Relaxed structures from a DFT study of interstitial Ni at the Ga core of the 90° Shockley partial in GaP (F-43m)

They can include metastable forms and reference structures, such as a clean host or a free molecule. Learned potentials proposed many of the starting structures, and made any amorphous part.

The defect in the dipole's cell (Ga288NiP288, charge +2), relaxed in r2SCAN:
577
Lattice="18.8726 -18.9398 0.0166 21.1277 18.9398 -0.0294 0 0 15.4207" pbc="T T T"
P 19.641 -16.176 0.014
Ga 21.84 -15.37 0.021
P 15.071 -13.016 0.012
P 21.745 -13.011 0.013
Ga 17.303 -12.225 0.013
Ga 23.934 -12.178 0.009
P 10.559 -9.861 0.021
P 17.277 -9.86 0.007
P 23.919 -9.832 0.003
Ga 19.506 -9.073 0.007
P 19.548 -6.709 0.002
P 26.16 -6.711 0
Ga 28.377 -5.958 0.019
Ga 8.294 -5.853 0.014
Ga 21.775 -5.915 0
P 28.442 -3.592 0.013
P 8.232 -3.465 0.013
Ga 3.664 -2.755 0.017
Ga 1.056 0.401 0.018
Ga 13.557 0.46 0.042
P 34.079 2.712 0.003
P 7.32 2.817 -0.005
Ga 22.575 3.567 -0.012
Ga 36.305 3.561 -0.011
P 16.028 5.903 -0.003
P 22.681 5.927 -0.006
P 29.429 5.865 0.032
Ga 18.254 6.694 -0.007
Ga 24.926 6.711 0
Ga 31.676 6.684 0
P 11.67 9.063 -0.007
P 18.282 9.052 -0.001
P 24.963 9.081 -0.003
Ga 13.881 9.818 0.025
Ga 20.498 9.856 -0.008
Ga 27.202 9.878 0.009
P 20.465 12.22 -0.011
P 27.188 12.257 -0.006
Ga 16.053 12.945 -0.008
Ga 22.681 13.016 -0.013
P 22.575 15.379 -0.021
Ga 18.128 16.148 -0.022
P 3.313 -0.399 0.074
Ga 7.653 0.472 0.057
Ga 29.414 3.475 0.087
P 13.855 12.161 0.067
Ga 30.663 -2.893 0.223
P 31.265 -0.6 0.749
P 33.331 -0.601 1.641
Ga 10.822 0.664 1.692
P 11.783 -3.456 1.816
P 16.322 -16.173 1.936
Ga 18.538 -15.371 1.942
P 18.426 -13.014 1.938
P 25.033 -12.964 1.925
Ga 13.912 -12.259 1.94
Ga 20.641 -12.222 1.939
P 13.91 -9.872 1.934
P 20.612 -9.863 1.932
P 27.214 -9.838 1.923
Ga 16.156 -9.08 1.937
Ga 22.823 -9.065 1.934
Ga 29.438 -9.128 1.932
P 29.433 -6.798 1.935
P 16.201 -6.706 1.937
P 22.859 -6.708 1.927
P 9.451 -6.634 1.94
Ga 11.713 -5.852 1.882
Ga 18.448 -5.923 1.931
Ga 25.074 -5.933 1.925
P 18.578 -3.556 1.93
P 25.17 -3.572 1.918
P 4.844 -3.519 1.949
Ga 33.755 -2.923 1.931
Ga 14.117 -2.758 1.902
Ga 20.827 -2.752 1.918
Ga 27.384 -2.82 1.934
P 27.71 -0.461 1.863
P 14.539 -0.412 1.947
P 21.148 -0.398 1.898
Ga 16.788 0.393 1.911
Ga 23.414 0.408 1.851
Ga 37.757 0.41 1.893
P 16.991 2.748 1.907
P 4.07 2.768 1.929
P 23.692 2.76 1.904
P 10.459 2.942 1.93
Ga 32.837 3.432 1.931
Ga 25.976 3.525 1.914
Ga 6.225 3.636 1.921
Ga 19.232 3.554 1.906
P 32.792 5.835 1.919
P 19.346 5.911 1.92
P 26.052 5.899 1.921
P 12.745 5.985 1.93
Ga 14.967 6.707 1.934
Ga 21.574 6.715 1.919
Ga 8.349 6.772 1.896
P 14.98 9.048 1.946
P 21.612 9.078 1.921
P 28.334 9.066 1.937
Ga 17.186 9.838 1.929
Ga 23.841 9.875 1.922
P 17.15 12.192 1.928
P 23.82 12.243 1.917
Ga 19.348 12.998 1.918
Ga 26.05 13.051 1.923
P 19.238 15.358 1.905
Ga 21.431 16.166 1.903
P 21.113 18.527 1.906
Ga 9.438 -9.036 1.951
Ga 31.631 -6.053 2.039
Ga 7.077 -2.673 1.975
Ga 4.467 0.417 1.977
Ga 12.681 3.66 1.951
Ga 28.309 6.673 1.963
P 6.787 -0.308 2.091
P 30.489 2.655 2.065
P 31.591 -3.717 2.171
Ga 29.862 0.366 2.375
P 11.335 -0.396 3.679
Ga 26.603 0.386 3.741
Ga 34.302 0.385 3.715
P 12.819 -6.647 3.84
P 28.333 -3.765 3.849
P 21.897 -3.556 3.844
Ga 24.123 -2.765 3.841
Ga 10.726 -2.713 3.79
P 24.396 -0.408 3.812
P 36.6 -0.417 3.76
Ga 1.079 0.404 3.838
Ga 20.065 0.403 3.838
P 34.049 2.734 3.837
P 13.736 2.773 3.837
P 20.325 2.759 3.831
Ga 36.298 3.548 3.826
Ga 22.578 3.558 3.83
P 22.687 5.923 3.841
P 9.445 6.056 3.832
Ga 24.932 6.713 3.845
P 24.973 9.088 3.846
Ga 20.497 9.856 3.849
P 20.461 12.216 3.844
P 27.218 12.287 3.847
Ga 22.675 13.011 3.842
P 22.561 15.372 3.832
Ga 18.128 16.167 3.824
P 19.647 -16.177 3.867
Ga 21.847 -15.374 3.877
P 15.067 -13.028 3.863
P 21.741 -13.019 3.867
Ga 17.3 -12.234 3.864
Ga 23.937 -12.217 3.869
P 10.558 -9.87 3.873
P 17.279 -9.87 3.86
P 23.905 -9.868 3.861
Ga 19.508 -9.08 3.859
Ga 26.109 -9.098 3.857
Ga 12.794 -9.042 3.856
P 26.117 -6.762 3.856
P 19.551 -6.717 3.853
Ga 28.338 -6.084 3.862
Ga 15.085 -5.893 3.861
Ga 21.775 -5.917 3.852
Ga 8.334 -5.79 3.876
P 34.844 -3.623 3.875
P 15.186 -3.517 3.869
P 8.347 -3.37 3.881
Ga 3.642 -2.762 3.865
Ga 17.476 -2.752 3.852
P 3.317 -0.402 3.859
P 17.791 -0.397 3.874
Ga 13.541 0.415 3.902
P 27.072 2.716 3.866
P 7.251 2.902 3.873
Ga 15.951 3.554 3.85
Ga 9.406 3.745 3.89
P 16.04 5.907 3.857
P 29.424 5.858 3.917
Ga 18.257 6.697 3.85
Ga 31.676 6.672 3.855
Ga 11.665 6.758 3.861
P 11.665 9.087 3.857
P 18.285 9.052 3.852
Ga 13.887 9.806 3.883
Ga 27.215 9.896 3.857
P 13.872 12.14 3.923
Ga 16.053 12.96 3.862
Ga 29.399 3.468 3.983
Ga 30.449 -2.921 4.101
Ga 7.722 0.602 4.12
P 29.881 -0.613 4.644
Ga 9.916 0.601 5.24
P 27.805 -0.603 5.508
P 33.425 -0.467 5.69
Ga 37.733 0.398 5.699
P 10.512 2.842 5.721
P 21.126 18.539 5.732
P 16.3 -16.181 5.785
Ga 18.523 -15.384 5.792
P 18.418 -13.024 5.793
P 25.028 -12.969 5.811
Ga 13.946 -12.222 5.791
Ga 20.634 -12.232 5.795
P 20.606 -9.871 5.789
P 13.927 -9.849 5.78
P 27.213 -9.836 5.791
Ga 16.169 -9.07 5.784
Ga 22.816 -9.074 5.786
Ga 29.433 -9.111 5.805
Ga 9.438 -9.041 5.8
P 29.432 -6.776 5.81
P 16.212 -6.703 5.776
P 22.847 -6.72 5.782
P 9.449 -6.643 5.8
Ga 25.062 -5.957 5.784
Ga 18.455 -5.92 5.777
Ga 11.707 -5.841 5.785
P 4.802 -3.558 5.787
P 18.585 -3.557 5.768
P 25.137 -3.605 5.778
P 11.763 -3.444 5.79
Ga 27.347 -2.91 5.759
Ga 20.831 -2.753 5.77
Ga 33.737 -2.832 5.788
Ga 7.014 -2.702 5.795
Ga 14.087 -2.695 5.815
P 21.143 -0.399 5.761
Ga 4.287 0.402 5.827
Ga 16.695 0.402 5.819
Ga 23.379 0.419 5.751
P 4.046 2.767 5.798
P 17.021 2.754 5.773
P 23.671 2.769 5.766
Ga 19.251 3.549 5.766
Ga 32.919 3.539 5.804
Ga 6.21 3.626 5.817
Ga 12.712 3.598 5.771
Ga 25.94 3.551 5.766
P 12.749 5.944 5.768
P 19.354 5.911 5.774
P 26.039 5.916 5.78
P 32.84 5.906 5.781
Ga 14.963 6.702 5.79
Ga 21.579 6.708 5.771
Ga 28.293 6.696 5.818
Ga 8.348 6.77 5.776
P 14.98 9.046 5.807
P 21.611 9.07 5.774
P 28.327 9.078 5.792
Ga 17.189 9.831 5.781
Ga 23.838 9.86 5.774
P 17.158 12.182 5.779
P 23.805 12.224 5.769
Ga 19.351 13.007 5.77
Ga 26.03 13.022 5.77
P 19.238 15.37 5.756
Ga 21.434 16.175 5.758
Ga 31.639 -6.043 5.863
P 31.609 -3.702 5.948
P 6.479 -0.383 5.862
P 14.403 -0.339 5.928
P 30.683 2.701 5.925
Ga 31.288 0.408 6.23
P 9.771 -0.387 7.402
Ga 10.4 -2.685 7.624
P 24.546 -0.403 7.618
Ga 26.853 0.391 7.575
Ga 34.541 0.371 7.572
P 19.63 -16.179 7.726
Ga 21.827 -15.374 7.732
P 15.071 -13.018 7.722
P 21.741 -13.013 7.726
Ga 17.303 -12.228 7.722
Ga 23.931 -12.18 7.723
P 10.558 -9.863 7.731
P 17.278 -9.863 7.715
P 23.917 -9.833 7.718
Ga 12.802 -9.063 7.711
Ga 19.507 -9.074 7.715
Ga 26.13 -9.058 7.717
P 12.846 -6.683 7.69
P 19.549 -6.71 7.708
P 26.159 -6.708 7.717
Ga 28.376 -5.957 7.73
Ga 8.263 -5.888 7.727
Ga 15.105 -5.913 7.704
Ga 21.775 -5.913 7.709
P 28.442 -3.591 7.724
P 34.838 -3.647 7.701
P 8.176 -3.525 7.726
P 15.235 -3.549 7.694
P 21.902 -3.548 7.7
Ga 3.655 -2.759 7.727
Ga 17.505 -2.762 7.698
Ga 24.131 -2.75 7.697
P 17.847 -0.413 7.688
P 36.748 -0.423 7.661
Ga 1.047 0.398 7.729
Ga 20.076 0.406 7.68
P 27.106 2.737 7.671
P 34.078 2.711 7.714
P 7.323 2.78 7.708
P 20.336 2.76 7.696
P 13.817 2.889 7.701
Ga 9.474 3.645 7.656
Ga 16.01 3.615 7.701
Ga 22.577 3.565 7.696
Ga 36.305 3.559 7.7
P 22.682 5.924 7.703
P 29.428 5.864 7.742
P 9.456 5.981 7.678
P 16.075 5.953 7.712
Ga 11.667 6.725 7.693
Ga 18.283 6.726 7.704
Ga 24.923 6.704 7.71
Ga 31.675 6.683 7.71
P 11.668 9.058 7.702
P 18.298 9.076 7.71
P 24.955 9.07 7.707
Ga 13.879 9.818 7.735
Ga 20.508 9.869 7.702
Ga 27.191 9.86 7.72
P 20.467 12.228 7.699
P 27.165 12.23 7.705
Ga 16.053 12.946 7.702
Ga 22.681 13.018 7.698
P 22.569 15.379 7.689
Ga 18.13 16.149 7.689
P 3.297 -0.404 7.782
Ga 7.574 0.398 7.772
Ga 29.412 3.475 7.796
P 13.854 12.161 7.777
Ga 30.664 -2.893 7.933
Ga 13.4 0.59 7.916
P 31.266 -0.6 8.46
Ga 11.178 0.582 8.976
P 33.333 -0.602 9.351
P 11.779 -3.438 9.496
P 10.561 2.82 9.543
P 16.32 -16.174 9.649
P 18.424 -13.015 9.65
P 25.034 -12.977 9.635
Ga 20.638 -12.222 9.65
P 13.91 -9.874 9.643
P 20.61 -9.863 9.643
P 27.216 -9.857 9.636
Ga 16.157 -9.083 9.643
Ga 22.821 -9.062 9.644
Ga 29.435 -9.13 9.637
P 29.432 -6.799 9.645
P 16.204 -6.711 9.638
P 22.857 -6.705 9.638
P 9.453 -6.636 9.647
Ga 18.45 -5.924 9.636
Ga 25.072 -5.928 9.638
Ga 11.713 -5.83 9.583
P 18.584 -3.559 9.631
P 25.168 -3.568 9.629
Ga 33.755 -2.924 9.642
Ga 27.383 -2.819 9.644
Ga 14.131 -2.709 9.597
Ga 20.83 -2.75 9.625
P 27.706 -0.459 9.572
P 14.655 -0.39 9.645
P 21.163 -0.397 9.596
Ga 16.852 0.397 9.634
Ga 23.422 0.41 9.556
Ga 37.759 0.409 9.609
P 4.059 2.763 9.639
P 17.047 2.759 9.622
P 23.695 2.763 9.615
Ga 32.836 3.431 9.642
Ga 25.976 3.526 9.626
Ga 6.218 3.618 9.6
Ga 19.263 3.561 9.627
Ga 12.717 3.682 9.598
P 32.791 5.835 9.63
P 19.362 5.919 9.631
P 26.052 5.899 9.632
P 12.764 6.003 9.633
Ga 8.358 6.746 9.6
Ga 14.982 6.724 9.637
Ga 21.583 6.719 9.632
P 21.615 9.081 9.632
P 28.334 9.065 9.648
Ga 17.192 9.848 9.639
Ga 23.841 9.873 9.634
P 17.153 12.199 9.64
P 23.813 12.238 9.629
Ga 19.351 13.003 9.629
Ga 26.041 13.04 9.634
P 19.239 15.361 9.618
Ga 21.432 16.168 9.617
P 21.118 18.529 9.626
Ga 18.535 -15.372 9.655
Ga 13.911 -12.26 9.651
Ga 9.44 -9.035 9.662
Ga 31.63 -6.055 9.748
P 4.826 -3.534 9.661
Ga 7.055 -2.699 9.69
Ga 4.43 0.409 9.696
Ga 28.309 6.673 9.674
P 14.987 9.063 9.657
P 6.718 -0.341 9.812
P 30.487 2.656 9.775
P 31.59 -3.717 9.882
Ga 29.86 0.366 10.084
P 11.357 -0.367 11.193
Ga 34.301 0.385 11.426
Ga 9.44 3.652 11.442
P 12.821 -6.642 11.54
P 15.204 -3.534 11.549
Ga 10.755 -2.661 11.472
P 24.395 -0.404 11.525
P 36.599 -0.417 11.473
Ga 13.556 0.391 11.543
Ga 26.603 0.387 11.453
P 34.048 2.734 11.548
P 13.75 2.766 11.507
Ga 36.297 3.549 11.538
Ga 15.959 3.553 11.535
Ga 22.589 3.562 11.549
P 9.466 5.988 11.524
Ga 11.665 6.762 11.547
P 22.562 15.372 11.547
Ga 18.128 16.168 11.537
P 19.647 -16.177 11.581
Ga 21.846 -15.373 11.585
P 15.066 -13.028 11.574
P 21.74 -13.018 11.578
Ga 17.299 -12.234 11.574
Ga 23.937 -12.217 11.569
P 10.559 -9.868 11.584
P 17.278 -9.869 11.57
P 23.905 -9.868 11.569
Ga 19.506 -9.078 11.569
Ga 26.111 -9.102 11.562
Ga 12.794 -9.038 11.563
P 26.117 -6.765 11.565
P 19.55 -6.715 11.563
Ga 28.337 -6.085 11.572
Ga 15.092 -5.902 11.559
Ga 21.773 -5.915 11.563
Ga 8.341 -5.783 11.58
P 28.331 -3.765 11.559
P 21.896 -3.554 11.555
P 34.844 -3.622 11.587
P 8.366 -3.362 11.582
Ga 3.643 -2.765 11.581
Ga 17.493 -2.758 11.555
Ga 24.121 -2.761 11.553
P 3.322 -0.403 11.598
P 17.874 -0.41 11.572
Ga 1.082 0.404 11.565
Ga 20.118 0.404 11.552
P 27.072 2.718 11.579
P 20.343 2.762 11.555
P 7.256 2.889 11.559
P 16.047 5.909 11.562
P 22.693 5.927 11.556
P 29.424 5.859 11.628
Ga 18.262 6.699 11.556
Ga 24.936 6.716 11.558
Ga 31.677 6.673 11.566
P 11.661 9.089 11.564
P 18.288 9.054 11.562
P 24.977 9.091 11.558
Ga 13.886 9.806 11.591
Ga 20.499 9.857 11.56
Ga 27.218 9.899 11.568
P 13.87 12.14 11.634
P 20.462 12.218 11.557
P 27.223 12.29 11.557
Ga 16.052 12.961 11.574
Ga 22.676 13.012 11.555
Ga 29.399 3.469 11.694
Ga 30.448 -2.921 11.811
Ga 7.664 0.59 11.801
P 29.88 -0.613 12.353
Ga 9.944 0.614 12.733
P 27.804 -0.604 13.219
P 33.423 -0.468 13.4
Ga 37.73 0.4 13.413
P 10.513 2.879 13.424
Ga 12.713 3.651 13.383
P 16.301 -16.18 13.498
Ga 18.525 -15.381 13.505
P 18.417 -13.021 13.505
P 25.033 -12.962 13.512
Ga 13.945 -12.22 13.501
Ga 20.633 -12.229 13.505
P 20.604 -9.869 13.5
P 27.219 -9.851 13.489
P 13.926 -9.847 13.489
Ga 16.169 -9.07 13.495
Ga 22.815 -9.073 13.494
Ga 29.434 -9.112 13.513
Ga 9.441 -9.035 13.511
P 29.432 -6.778 13.52
P 16.211 -6.704 13.485
P 22.846 -6.719 13.492
P 9.458 -6.633 13.506
Ga 25.061 -5.957 13.492
Ga 18.455 -5.922 13.49
Ga 11.716 -5.836 13.486
P 18.588 -3.56 13.481
P 25.136 -3.605 13.488
P 4.821 -3.548 13.5
P 11.787 -3.435 13.474
Ga 27.345 -2.911 13.469
Ga 20.834 -2.754 13.484
Ga 33.735 -2.832 13.498
Ga 7.045 -2.707 13.496
Ga 14.119 -2.749 13.496
P 14.51 -0.403 13.52
P 21.157 -0.401 13.489
Ga 16.78 0.389 13.487
Ga 23.389 0.42 13.473
P 17.007 2.744 13.472
P 4.063 2.773 13.503
P 23.677 2.771 13.485
Ga 32.919 3.54 13.514
Ga 6.224 3.64 13.503
Ga 19.247 3.552 13.481
Ga 25.945 3.554 13.482
P 19.349 5.91 13.485
P 26.042 5.92 13.493
P 32.841 5.907 13.491
P 12.751 5.979 13.47
Ga 14.97 6.709 13.486
Ga 21.578 6.709 13.483
Ga 28.296 6.7 13.53
Ga 8.36 6.751 13.454
P 14.982 9.05 13.516
P 21.612 9.072 13.486
P 28.331 9.084 13.503
Ga 17.19 9.832 13.489
Ga 23.841 9.864 13.486
P 17.159 12.182 13.491
P 23.812 12.23 13.481
Ga 19.351 13.006 13.482
Ga 26.04 13.03 13.48
P 19.239 15.369 13.469
Ga 21.434 16.175 13.472
P 21.123 18.538 13.45
Ga 31.639 -6.043 13.574
P 6.538 -0.38 13.608
Ga 4.321 0.411 13.555
P 30.683 2.702 13.636
P 31.607 -3.703 13.658
Ga 31.286 0.408 13.94
Ni 11.479 1.33 14.879
P 10.005 -0.307 15.099
Ga 10.497 -2.672 15.345
P 24.549 -0.405 15.337
Ga 26.855 0.39 15.29
Ga 34.537 0.371 15.281
Ga 12.802 -9.062 15.421
Ga 26.132 -9.062 15.415
P 12.845 -6.68 15.399
Ga 15.107 -5.923 15.418
P 15.236 -3.558 15.411
P 34.836 -3.648 15.412
P 21.901 -3.55 15.415
Ga 17.508 -2.771 15.412
Ga 24.131 -2.752 15.41
P 17.836 -0.418 15.41
P 36.742 -0.424 15.371
Ga 20.073 0.403 15.401
P 27.109 2.736 15.383
P 13.638 2.822 15.394
P 20.327 2.758 15.409
Ga 15.945 3.549 15.389
Ga 9.454 3.696 15.372
P 9.455 6.017 15.389
Ga 11.672 6.733 15.407
